Calculated properties

BaPtGe [No. 198], (001) face, t_film = 13.5 Å by r2SCAN → DOS within ~0.2 eV of EF 0.389 states/eV per atom
NiAs-type magnesium telluride, (11-20) face, t_film = 10.5 Å by HSE06 → EA 4.00 eV
BaRuO4F [No. 12], cobalt incorporated on the ruthenium sublattice (Co_Ru), 1-in-4 replacement by PBEsol+DMFT → largest lasting magnetic moment of any d shell in the paramagnetic regime 0.892 μ_B, largest instantaneous d-electron local moment 1.763 μ_B
Rh2CoSb [No. 139], nickel incorporated on the cobalt sublattice (Ni_Co), 1-in-8 replacement by r2SCAN+rVV10 → DOS within ~0.4 eV of EF 0.378 states/eV per atom, spin polarisation near the Fermi level -12.32 %, total magnetization of the cell 17.36 μ_B, highest spin moment of any atom 1.999 μ_B